Simulation summary

formula	method	remark	result
melt-quenched amorphous Sn17.3In12.4Ge5.7O64.6	r²SCAN+rVV10	a learned potential made the glass	harmonic heat capacity (500 K) 0.451 J/(g K); harmonic heat capacity (600 K) 0.467 J/(g K)
amorphous Hf80Lu20 oxynitride with 50% N	r²SCAN+rVV10	a learned potential made the glass	harmonic heat capacity (500 K) 0.281 J/(g K); harmonic heat capacity (600 K) 0.290 J/(g K)
melt-quenched amorphous GeS (atomic ratio Ge:S = 22:78)	r²SCAN+rVV10	a learned potential made the glass	harmonic heat capacity (500 K) 0.578 J/(g K); harmonic heat capacity (600 K) 0.587 J/(g K)
amorphous Al57Si23K20 oxide	r²SCAN+rVV10	a learned potential made the glass; the cells have voids	harmonic heat capacity (100 K) 0.295 J/(g K); harmonic heat capacity (150 K) 0.445 J/(g K); harmonic heat capacity (200 K) 0.571 J/(g K); harmonic heat capacity (250 K) 0.674 J/(g K); harmonic heat capacity (300 K) 0.758 J/(g K); harmonic heat capacity (400 K) 0.879 J/(g K)
amorphous Sb29Ge23S24Se24	r²SCAN+rVV10	a learned potential made the glass	harmonic heat capacity (500 K) 0.310 J/(g K); harmonic heat capacity (600 K) 0.312 J/(g K)
melt-quenched amorphous GeSbTeSe (atomic ratio Ge:Sb:Te:Se = 32:29:29:10)	r²SCAN+rVV10	a learned potential made the glass	harmonic heat capacity (100 K) 0.187 J/(g K); harmonic heat capacity (150 K) 0.213 J/(g K); harmonic heat capacity (200 K) 0.224 J/(g K); harmonic heat capacity (250 K) 0.230 J/(g K); harmonic heat capacity (300 K) 0.233 J/(g K); harmonic heat capacity (400 K) 0.237 J/(g K)
melt-quenched amorphous GeSbTe (atomic ratio Ge:Sb:Te = 32:15:53)	r²SCAN+rVV10	a learned potential made the glass	harmonic heat capacity (100 K) 0.185 J/(g K); harmonic heat capacity (150 K) 0.206 J/(g K); harmonic heat capacity (200 K) 0.215 J/(g K); harmonic heat capacity (250 K) 0.220 J/(g K); harmonic heat capacity (300 K) 0.222 J/(g K); harmonic heat capacity (400 K) 0.225 J/(g K)
melt-quenched amorphous InSiTe (atomic ratio In:Si:Te = 13:20:67)	r²SCAN+rVV10	a learned potential made the glass	harmonic heat capacity (500 K) 0.230 J/(g K); harmonic heat capacity (600 K) 0.232 J/(g K)
melt-quenched amorphous Si:H (90 at.% Si and 10 at.% H, 2.382 g/cm3)	r²SCAN+rVV10	a learned potential made the glass	harmonic heat capacity (100 K) 0.302 J/(g K); harmonic heat capacity (150 K) 0.468 J/(g K); harmonic heat capacity (200 K) 0.595 J/(g K); harmonic heat capacity (250 K) 0.686 J/(g K); harmonic heat capacity (300 K) 0.749 J/(g K); harmonic heat capacity (400 K) 0.826 J/(g K)
melt-quenched amorphous Hf–Al–O–N (24.6 at.% Hf, 16.4 at.% Al, 29.5 at.% O and 29.5 at.% N)	r²SCAN+rVV10	a learned potential made the glass	harmonic heat capacity (500 K) 0.379 J/(g K); harmonic heat capacity (600 K) 0.395 J/(g K)
melt-quenched amorphous Zr–Al–O–N (32.9 at.% Zr, 3.7 at.% Al, 47.6 at.% O and 15.9 at.% N)	r²SCAN+rVV10	a learned potential made the glass	harmonic heat capacity (100 K) 0.172 J/(g K); harmonic heat capacity (150 K) 0.274 J/(g K); harmonic heat capacity (200 K) 0.354 J/(g K); harmonic heat capacity (250 K) 0.414 J/(g K); harmonic heat capacity (300 K) 0.457 J/(g K); harmonic heat capacity (400 K) 0.512 J/(g K)
amorphous Co83B12Cr5	r2SCAN meta-GGA	a learned potential made the glass; some cells are partly ordered	harmonic heat capacity (500 K) 0.452 J/(g K); harmonic heat capacity (600 K) 0.458 J/(g K)
melt-quenched amorphous Si–Sr–O–N (32.5 at.% Si, 10.8 at.% Sr, 18.7 at.% O and 38 at.% N)	r²SCAN+rVV10	a learned potential made the glass	harmonic heat capacity (100 K) 0.203 J/(g K); harmonic heat capacity (150 K) 0.319 J/(g K); harmonic heat capacity (200 K) 0.420 J/(g K); harmonic heat capacity (250 K) 0.504 J/(g K); harmonic heat capacity (300 K) 0.575 J/(g K); harmonic heat capacity (400 K) 0.679 J/(g K)
melt-quenched amorphous Si22.5B10.5Ge2.1O64.9	r²SCAN+rVV10	a learned potential made the glass; the cells have voids	harmonic heat capacity (100 K) 0.275 J/(g K); harmonic heat capacity (150 K) 0.418 J/(g K); harmonic heat capacity (200 K) 0.541 J/(g K); harmonic heat capacity (250 K) 0.647 J/(g K); harmonic heat capacity (300 K) 0.738 J/(g K); harmonic heat capacity (400 K) 0.881 J/(g K)
amorphous B61H31N8 at 1.175 g/cm³	r²SCAN+rVV10	a learned potential made the glass	harmonic heat capacity (100 K) 0.262 J/(g K); harmonic heat capacity (150 K) 0.482 J/(g K); harmonic heat capacity (200 K) 0.750 J/(g K); harmonic heat capacity (250 K) 1.03 J/(g K); harmonic heat capacity (300 K) 1.29 J/(g K); harmonic heat capacity (400 K) 1.70 J/(g K)
melt-quenched amorphous Si29.8Ca5.3O64.9	r²SCAN+rVV10	a learned potential made the glass	harmonic heat capacity (500 K) 0.949 J/(g K); harmonic heat capacity (600 K) 1.01 J/(g K)
melt-quenched amorphous Al–O–N (45.5 at.% Al, 27.3 at.% O and 27.3 at.% N)	r²SCAN+rVV10	a learned potential made the glass	harmonic heat capacity (500 K) 1.01 J/(g K); harmonic heat capacity (600 K) 1.06 J/(g K)
a-FeTaSiB (atomic ratio Fe:Ta:Si:B = 67:5:12:16)	r2SCAN meta-GGA	a learned potential made the glass	harmonic heat capacity (500 K) 0.453 J/(g K); harmonic heat capacity (600 K) 0.461 J/(g K)
a-FeSiB (atomic ratio Fe:Si:B = 68:20:12)	r2SCAN meta-GGA	a learned potential made the glass; some cells are partly ordered	harmonic heat capacity (500 K) 0.524 J/(g K); harmonic heat capacity (600 K) 0.533 J/(g K)
melt-quenched amorphous GeAsSe (atomic ratio Ge:As:Se = 47:16:37)	r²SCAN+rVV10	a learned potential made the glass	harmonic heat capacity (100 K) 0.222 J/(g K); harmonic heat capacity (150 K) 0.270 J/(g K); harmonic heat capacity (200 K) 0.294 J/(g K); harmonic heat capacity (250 K) 0.306 J/(g K); harmonic heat capacity (300 K) 0.313 J/(g K); harmonic heat capacity (400 K) 0.321 J/(g K)
melt-quenched amorphous Ta16.5Bi14.9Ge1.7O66.9	r²SCAN+rVV10	a learned potential made the glass	harmonic heat capacity (500 K) 0.308 J/(g K); harmonic heat capacity (600 K) 0.317 J/(g K)
amorphous Al79Zr21 oxynitride with 25% N	r²SCAN+rVV10	a learned potential made the glass	harmonic heat capacity (100 K) 0.191 J/(g K); harmonic heat capacity (150 K) 0.334 J/(g K); harmonic heat capacity (200 K) 0.460 J/(g K); harmonic heat capacity (250 K) 0.562 J/(g K); harmonic heat capacity (300 K) 0.642 J/(g K); harmonic heat capacity (400 K) 0.750 J/(g K)
melt-quenched amorphous Zr28.8Sr6.8O64.4	r²SCAN+rVV10	a learned potential made the glass	harmonic heat capacity (500 K) 0.529 J/(g K); harmonic heat capacity (600 K) 0.545 J/(g K)
melt-quenched amorphous Hf32Mg2O66	r²SCAN+rVV10	a learned potential made the glass	harmonic heat capacity (500 K) 0.327 J/(g K); harmonic heat capacity (600 K) 0.338 J/(g K)